YCuSe2 (yttrium copper selenide) in P2/m, self-localized electron by r2SCAN meta-GGA (remark: no self-trapped carrier was found) -> stabilisation energy of the self-trapped state 0.00 eV